MACE-MPA-0 (machine-learned potential) gives ordered Hf0.5Zr0.5SiS4 (I-4m2) a Hill shear modulus of 28.46 GPa, an E_VRH of 75.47 GPa, a C11 of 104.2 GPa, a C12 of 30.19 GPa, a C13 of 64.83 GPa and a C33 of 167.5 GPa. SevenNet-0 (machine-learned potential) gives La6ZnInC2 (P4/mmm) a Hill shear modulus of 16.35 GPa, an E_VRH of 44.31 GPa, a C11 of 89.15 GPa, a C12 of 33.30 GPa, a C13 of 31.42 GPa and a C33 of 88.35 GPa. MACE-MPA-0 (machine-learned potential) predicts that AlN (F-43m) has a Hill shear modulus of 116.0 GPa, an E_VRH of 293.1 GPa, a C11 of 298.6 GPa, a C12 of 160.4 GPa and a C44 of 164.2 GPa. Experiment gives AlN (P63mc) a shear modulus of 131 GPa. Experiment gives AlN (hexagonal, P63mc) a Young's modulus of 345 GPa. PBEsol predicts that Mg3SSe2 (I-4m2) has a Hill shear modulus of 15.99 GPa, an E_VRH of 43.45 GPa, a C11 of 78.67 GPa, a C12 of 30.43 GPa and a C13 of 45.48 GPa. PET-MAD-S 1.6 (machine-learned potential) predicts that AuLiNa6S4 (C2/m) has a Hill shear modulus of 15.07 GPa and an E_VRH of 38.67 GPa. LDA predicts that BN (F-43m) has a Hill shear modulus of 405.2 GPa and an E_VRH of 905.3 GPa. Experimentally, it has a shear modulus of 409 GPa (cubic, isotropic average) and a Young's modulus of 890 GPa (cubic). MACE-MPA-0 (machine-learned potential) predicts that SnZrHfBa3O9 (Amm2) has a Hill shear modulus of 87.48 GPa and an E_VRH of 218.6 GPa. MACE-MPA-0 (machine-learned potential) gives TiTaSi2 (R-3m) a Hill shear modulus of 75.63 GPa, an E_VRH of 188.8 GPa, a C11 of 219.0 GPa, a C12 of 48.93 GPa, a C13 of 101.0 GPa and a C33 of 185.7 GPa.